DFT results

Formula & Space group & Method & Hole mass (harmonic mean over directions) [m_e] \\
\hline
CaGa$_{2}$Te$_{4}$ & Cccm & r2SCAN meta-GGA & 0.458 \\